r²SCAN-D4//ωB97X-D3(BJ) gives the gas-phase ion-pair formation e⁻ + triaz → CH3CHNNNCH(CH3)2⁺ + CH3⁻ + e⁻ (parent molecule: the neutral radical of the 1,3-diisopropyltriazenido ligand) (remark: not checked against measurements) a reaction threshold energy from thermochemistry at 0 K of 9.15 eV.
r²SCAN gives a Zn atom (bonded to 4 O; 3.98 Å from the defect) at an O vacancy holding one H (charge +1; as H on metal; the missing O was bonded to 3 Ga and 1 Zn; nearest metals Ga at 2.1 Å, Zn at 2.2 Å, Ga at 2.4 Å, Ga at 2.5 Å and Ga at 3.1 Å) in low-density a-InGaZnO₄ model with ρ = 5.53 g·cm⁻³ (remark: not checked against measurements; a learned potential made the glass; the structure isn't a minimum in HSE06; without the cell's charged background, about 0.2 eV higher per unit of positive charge; with the core hole its sign may differ) an initial-state zinc 1s core-electron binding energy minus its mean value in the film without defects of 0.23 eV and an initial-state ΔBE(Zn 1s) vs. the same atom without the defect of 0.21 eV.
B2GP-PLYP-D3(BJ)//ωB97X-D3(BJ) predicts that the gas-phase dissociative electron attachment e⁻ + Te(tBu)F → Te(tBu) + F⁻ (remark: not checked against measurements) has a reaction threshold energy from thermochemistry at 0 K of 0.21 eV.
rev-vdW-DF2 predicts that the reaction C2H6* → C2H5* + H* on Rh(111) (remark: not checked against measurements) has a reaction energy relative to isolated adsorbed species, without coadsorbate interactions of 0.00 eV.
ωB97M-V//ωB97X-D3(BJ) predicts that the gas-phase DEA channel Mg(NH₂)₂ + e⁻ → Mg(NH₂) + NH₂⁻ (remark: not checked against measurements) has a reaction threshold energy from thermochemistry at 0 K of 3.01 eV.
RPBE + transition-state theory with r²SCAN vibrations predicts that Al₂Sc (space group Fd-3m, #227) (Al-rich by 0.2 at.%) (remark: the same calculation in r2SCAN missed its lab check on diffusion in compounds; a lower path may exist) has an Arrhenius activation energy of the Sc net-transport diffusion coefficient (not the tracer one) at 300 °C of 1.74 eV, a lg D of Sc at 100 °C, mass-transport diffusivity rather than tracer diffusivity, D in cm² s⁻¹ of -27.3, a lg D of Sc at 300 °C, mass-transport diffusivity rather than tracer diffusivity, D in cm² s⁻¹ of -19.1 and a lg D of Sc at 400 °C, mass-transport diffusivity rather than tracer diffusivity, D in cm² s⁻¹ of -16.8.
scalar-relativistic PBE0 predicts that a single gas-phase pair of neutral Co and W atoms (lowest potential curve found, separated-atom asymptote set to zero) (remark: not checked against measurements; lacks spin-orbit coupling, which matters here) has a potential energy of interaction with the atoms 1.6 Å apart of 3.362 eV, a potential energy of interaction with the atoms 1.8 Å apart of 0.357 eV and a potential energy of interaction with the atoms 2 Å apart of -0.690 eV.
LAK on r²SCAN geometries gives an O atom (bonded to 3 In; 3.15 Å from the defect) at an O vacancy (charge +2; the missing O was bonded to 3 In; nearest metals In at 2.2 Å, In at 2.4 Å, In at 2.6 Å, In at 3.2 Å and In at 3.6 Å) in In₂O₃ in the amorphous state (remark: such values missed their lab check; a learned potential made the glass) a C_Q(¹⁷O) of 5.61 MHz.